Computed values

According to hybrid DFT (HSE06), PtRu in P4/mmm has an electronic density of states near the Fermi level (within about 0.4 eV) of 0.945 states/eV per atom. At the DFT (PBEsol) level, CsRbS in R3̄m shows a direction-averaged n(0) of 1.862 and a birefringence n_∥ − n_⊥ relative to the optic axis of -0.009. At the DFT (PBEsol) level, FeV₂ in C2/c (in the unit cell of Mn₂Fe) (remark: without LO-TO splitting) shows an ω_max(Γ) of 398 cm⁻¹. According to DFT (PBEsol), AlCo₆In₂Zr₃ in Immm has an electronic density of states near the Fermi level (within about 0.4 eV) of 0.622 states/eV per atom, a spin polarization ratio near the Fermi energy of 28.02 %, a Hill-averaged shear modulus G_H of 81.58 GPa, a modulus of elasticity (Hill average) of 211.1 GPa, a maximum zone-centre vibrational frequency of the computational cell of 312.7 cm⁻¹ and a largest local spin magnetic moment μ_spin of 0.608 Bohr magnetons.